Calculated properties

At the r²SCAN+rVV10 level, a-Ga14Ge29Se57 (at.%) (remark: a learned potential made the glass) shows a mass density of 4.671 g/cm3, a Young modulus of 26.9 GPa, a mean coordination number ⟨r⟩ of 2.99, an avg. bond length of 2.472 Å and an E_form of -0.310 eV/atom.
According to r2SCAN, Co55Fe18Sc5B22 metallic glass (at.%) (remark: a learned potential made the glass) has a mass density of 7.572 g/cm3, a mean coordination number ⟨r⟩ of 12.1, an avg. bond length of 2.445 Å and an E_form of -0.0442 eV/atom.
At the r²SCAN with HSE06's shift level, a-(ZrO2)0.627(Ta2O5)0.19(Al2O3)0.118(SiO2)0.065 (remark: a learned potential made the glass) shows a calculated Tauc band gap of 5.01 eV and a refractive index at 633 nm of 2.032.
At the r²SCAN+rVV10 level, a-In14Te67Se19 (at.%) (remark: a learned potential made the glass) shows a mass density of 5.640 g/cm3, a Young modulus of 20.1 GPa, a mean coordination number ⟨r⟩ of 2.70, an avg. bond length of 2.779 Å and an E_form of -0.0941 eV/atom.